DFT results

Crystal & Method & Remark & Result \\
\hline
the Σ3 (11 11 -7)/(-1 -1 17)[1-10] asymmetric tilt grain boundary in fcc Al & r2SCAN meta-GGA & this method missed its lab check & area-normalised excess volume 0.30 angstrom \\
asymmetric 69° grain boundary (-3 -7 5)/(3 -1 11) in L10 TiAl & r2SCAN meta-GGA & without spin, though a magnetic state lies lower & area-normalised excess volume 0.29 angstrom; shortest Al–Al interatomic distance 2.55 angstrom; shortest aluminum-titanium distance 2.59 angstrom; shortest Ti–Ti interatomic distance 2.54 angstrom \\